Within AM05, CrW2 [C2/m] (remark: doubtful: it includes the strain energy of another functional's geometry) is found to have an E_form of 0.09 eV/atom.

Ag2ZnSiSe4 [I-4] was studied in PET-OMAD-S (machine-learned potential), where its E_form equals -0.35 eV/atom.

Cu₂AgIr [#123] was studied in DFT-LDA, where its E_form equals 0.17 eV/atom.

Within optB88-vdW, AuLa₂O₂ [#139] is found to have an E_form of -2.82 eV/atom.

Within SevenNet-l3i5+D3(BJ) (machine-learned potential), BiOsBa₂O₆ [#148] (remark: not the ground state) is found to have an E_form of -1.91 eV/atom.

Within optB88-vdW, Sn₂Ba₄SeS₇ [#1] is found to have an E_form of -1.61 eV/atom.

W₃Ta₂CN₄ [#187] was studied in BEEF-vdW, where its E_form equals -0.32 eV/atom.

Ta₂ZrTiSi₂ [#107] was studied in DFT-LDA, where its E_form equals -0.65 eV/atom.